Computed values

crystal, case, method, remark, result
amorphous In-Ga-Zn oxide (In:Ga:Zn = 10:1:1), "O atom (bonded to 4 In at 2.15 to 2.26 Å), defect-free, quenched sample 1", LAK on r²SCAN geometries, such values missed their lab check; a learned potential made the glass, ¹⁷O NMR quadrupolar coupling parameter C_Q 1.66 MHz
amorphous InGaZnO4 (cooled at 3 K/ps), "O atom (bonded to 1 Ga and 2 Zn; to 1 Ga and 3 Zn without the defect; 2.63 Å from the defect) at an O vacancy holding one H (charge -1; as H on metal; the missing O was bonded to 2 Ga and 2 Zn; nearest metals Zn at 1.3 Å, Zn at 1.6 Å, Ga at 2.3 Å, In at 2.8 Å and Ga at 3.2 Å)", LAK on r²SCAN geometries, "such values missed their lab check; a learned potential made the glass; it may ionize in a larger cell; metals trap two of the electrons, and in HSE06 such forms are almost never as stable as charge +1", ¹⁷O NMR quadrupolar coupling parameter C_Q -2.94 MHz
a-InGaZnO (In:Ga:Zn = 4:2:3), "O atom (bonded to 2 In and 1 Ga at 1.83 to 2.18 Å), defect-free, melt-quenched sample 5", r²SCAN with semicore states, such values missed their lab check; a learned potential made the glass, ¹⁷O NMR quadrupolar coupling parameter C_Q 4.33 MHz
amorphous In-Ga-Zn oxide (In:Ga:Zn = 1:3:2), "O atom (bonded to 1 In and 2 Ga; 3.07 Å from the defect) at interstitial H (charge +1; as a hydroxyl; nearest metals Ga at 2.4 Å, In at 2.7 Å, In at 2.7 Å, Ga at 3.0 Å and Zn at 3.3 Å)", HSE06 on r²SCAN geometries, such values missed their lab check; a learned potential made the glass, ¹⁷O NMR quadrupolar coupling parameter C_Q 5.89 MHz
a-InGaZnO (In:Ga:Zn = 1:1:2), "O atom (bonded to 1 In, 1 Ga and 1 Zn at 1.81 to 2.12 Å), defect-free, melt-quenched sample 4", r²SCAN with semicore states, such values missed their lab check; a learned potential made the glass, ¹⁷O NMR quadrupolar coupling parameter C_Q 3.69 MHz
a-InGaZnO (In:Ga:Zn = 5:1:6), "O atom (bonded to 3 In and 1 Zn; 3.18 Å from the defect) at interstitial H (charge -1; as a hydroxyl; nearest metals Zn at 2.3 Å, Zn at 2.4 Å, Zn at 2.8 Å, Zn at 2.8 Å and In at 2.8 Å)", HSE06 on r²SCAN geometries, "such values missed their lab check; a learned potential made the glass; it may ionize in a larger cell; metals trap two of the electrons, and in HSE06 such forms are almost never as stable as charge +1; includes a lasting rearrangement of the glass", ¹⁷O NMR quadrupolar coupling parameter C_Q -1.68 MHz
amorphous gallium-zinc oxide (1:2 Ga:Zn), "O atom (bonded to 2 Ga and 1 Zn at 1.81 to 2.05 Å), defect-free, melt-quenched sample 1", r²SCAN with semicore states, such values missed their lab check; a learned potential made the glass, ¹⁷O NMR quadrupolar coupling parameter C_Q 3.72 MHz
amorphous indium-zinc oxide (5:1 In:Zn), "O atom (neighbours Zn at 2.00 Å (which has 4 O), In at 2.06 Å (4 O), In at 2.18 Å (6 O), In at 2.33 Å (6 O); 3.22 Å from the defect) at an O vacancy (charge 0; the missing O was bonded to 3 In and 1 Zn; nearest metals In at 1.8 Å, Zn at 2.4 Å, In at 2.6 Å, In at 2.7 Å and In at 3.0 Å)", DFT (r2SCAN), such values missed their lab check; a learned potential made the glass; it may ionize in a larger cell, ¹⁷O NMR quadrupolar coupling parameter C_Q -3.04 MHz; quadrupolar asymmetry parameter ηQ 0.74
amorphous In-Ga oxide (In:Ga = 1:1), "O atom (bonded to 3 In and 1 Ga at 1.82 to 2.41 Å), defect-free, quenched sample 3", DFT (r2SCAN), "such values missed their lab check; a learned potential made the glass; the sign means little, as η is near 1", ¹⁷O NMR quadrupolar coupling parameter C_Q -2.43 MHz; quadrupolar asymmetry parameter ηQ 0.94
amorphous indium-gallium oxide (1:5 In:Ga), "O atom (bonded to 1 In and 2 Ga at 1.82 to 2.08 Å), defect-free, melt-quenched sample 1", HSE06 on r²SCAN geometries, such values missed their lab check; a learned potential made the glass, ¹⁷O NMR quadrupolar coupling parameter C_Q 4.93 MHz
amorphous gallium-zinc oxide (1:1 Ga:Zn), "O atom (bonded to 2 Ga and 1 Zn at 1.85 to 1.95 Å) (the higher in coupling of 2 such), defect-free, melt-quenched sample 1", HSE06 on r²SCAN geometries, such values missed their lab check; a learned potential made the glass, ¹⁷O NMR quadrupolar coupling parameter C_Q 4.20 MHz
a-InGaZnO (In:Ga:Zn = 3:2:1), "O atom (bonded to 2 In and 1 Ga at 1.86 to 2.11 Å) (the higher in coupling of 2 such), defect-free, melt-quenched sample 2", HSE06 on r²SCAN geometries, such values missed their lab check; a learned potential made the glass, ¹⁷O NMR quadrupolar coupling parameter C_Q 5.83 MHz
a-InGaZnO (In:Ga:Zn = 3:1:2), "O atom (bonded to 3 In and 1 Zn; 2.91 Å from the defect) at interstitial H (charge -1; as H on metal; nearest metals Zn at 1.8 Å, In at 1.9 Å, In at 2.8 Å, Zn at 3.1 Å and Ga at 3.3 Å)", DFT (r2SCAN), such values missed their lab check; a learned potential made the glass; usually not the lowest form at this charge, ¹⁷O NMR quadrupolar coupling parameter C_Q -2.83 MHz; quadrupolar asymmetry parameter ηQ 0.54
a-In2O3, "O atom (bonded to 3 In; 2.84 Å from the defect) at interstitial H (charge +1; as a hydroxyl; nearest metals In at 2.6 Å, In at 2.6 Å, In at 2.8 Å, In at 2.8 Å and In at 3.5 Å)", DFT (r2SCAN), such values missed their lab check; a learned potential made the glass, ¹⁷O NMR quadrupolar coupling parameter C_Q 4.03 MHz; quadrupolar asymmetry parameter ηQ 0.32
amorphous In-Ga-Zn oxide (In:Ga:Zn = 5:1:3), "O atom (bonded to 3 In and 1 Zn; 3.92 Å from the defect) at interstitial H (charge +1; as a hydroxyl; nearest metals Zn at 2.4 Å, In at 2.5 Å, In at 2.8 Å, In at 3.0 Å and In at 3.1 Å)", LAK on r²SCAN geometries, such values missed their lab check; a learned potential made the glass, ¹⁷O NMR quadrupolar coupling parameter C_Q -2.46 MHz
amorphous gallium-zinc oxide (5:1 Ga:Zn), "O atom (bonded to 3 Ga at 1.86 to 1.90 Å) (the highest in coupling of 3 such), defect-free, melt-quenched sample 2", HSE06 on r²SCAN geometries, such values missed their lab check; a learned potential made the glass, ¹⁷O NMR quadrupolar coupling parameter C_Q 5.71 MHz
a-InGaZnO (In:Ga:Zn = 1:2:1), "O atom (bonded to 2 Ga and 1 Zn; 2.74 Å from the defect) at an O vacancy (charge +2; the missing O was bonded to 1 In and 2 Ga; nearest metals Ga at 2.1 Å, In at 2.4 Å, Ga at 2.5 Å, Ga at 3.2 Å and Ga at 3.4 Å)", HSE06 on r²SCAN geometries, such values missed their lab check; a learned potential made the glass, ¹⁷O NMR quadrupolar coupling parameter C_Q 5.82 MHz
amorphous indium-gallium oxide (3:1 In:Ga), "O atom (bonded to 3 In; to 4 In without the defect; 3.36 Å from the defect) at interstitial H (charge +1; as a hydroxyl; nearest metals In at 2.5 Å, In at 2.7 Å, In at 2.7 Å, Ga at 2.8 Å and Ga at 2.9 Å)", LAK on r²SCAN geometries, such values missed their lab check; a learned potential made the glass; includes a lasting rearrangement of the glass, ¹⁷O NMR quadrupolar coupling parameter C_Q 6.76 MHz
a-Ga2O3, "O atom (bonded to 4 Ga; to 3 Ga without the defect; 2.70 Å from the defect) at an O vacancy (charge 0; the missing O was bonded to 3 Ga; nearest metals Ga at 1.2 Å, Ga at 1.9 Å, Ga at 2.5 Å, Ga at 3.3 Å and Ga at 3.4 Å)", LAK on r²SCAN geometries, such values missed their lab check; a learned potential made the glass; includes a lasting rearrangement of the glass, ¹⁷O NMR quadrupolar coupling parameter C_Q -2.92 MHz
amorphous In-Ga-Zn oxide (In:Ga:Zn = 1:3:6), "O atom (bonded to 2 Ga and 2 Zn; 3.01 Å from the defect) at an O vacancy holding one H (charge -1; as H on metal; the missing O was bonded to 1 In and 2 Zn; nearest metals Zn at 1.8 Å, In at 2.1 Å, Zn at 2.8 Å, Zn at 2.8 Å and Zn at 3.0 Å)", DFT (r2SCAN), "such values missed their lab check; a learned potential made the glass; it may ionize in a larger cell; metals trap two of the electrons, and in HSE06 such forms are almost never as stable as charge +1", ¹⁷O NMR quadrupolar coupling parameter C_Q 1.93 MHz; quadrupolar asymmetry parameter ηQ 0.81
amorphous In-Ga-Zn oxide (In:Ga:Zn = 2:1:2), "O atom (bonded to 4 In at 2.11 to 2.28 Å), defect-free, quenched sample 2", r²SCAN with semicore states, such values missed their lab check; a learned potential made the glass, ¹⁷O NMR quadrupolar coupling parameter C_Q -1.57 MHz
a-InGaZnO (In:Ga:Zn = 3:1:1), "O atom (bonded to 2 In and 2 Zn at 1.92 to 2.24 Å), defect-free, melt-quenched sample 3", HSE06 on r²SCAN geometries, such values missed their lab check; a learned potential made the glass, ¹⁷O NMR quadrupolar coupling parameter C_Q 2.22 MHz
amorphous gallium-zinc oxide (1:5 Ga:Zn), "O atom (bonded to 1 Ga and 3 Zn at 1.86 to 2.08 Å), defect-free, melt-quenched sample 1", r²SCAN with semicore states, such values missed their lab check; a learned potential made the glass, ¹⁷O NMR quadrupolar coupling parameter C_Q -2.04 MHz
amorphous indium-zinc oxide (1:2 In:Zn), "O atom (bonded to 2 In and 3 Zn; 2.81 Å from the defect) at interstitial H (charge -1; as H on metal; nearest metals Zn at 1.5 Å, In at 2.2 Å, Zn at 2.5 Å, In at 2.6 Å and Zn at 2.8 Å)", DFT (r2SCAN), such values missed their lab check; a learned potential made the glass; usually not the lowest form at this charge; includes a lasting rearrangement of the glass, ¹⁷O NMR quadrupolar coupling parameter C_Q 2.65 MHz; quadrupolar asymmetry parameter ηQ 0.59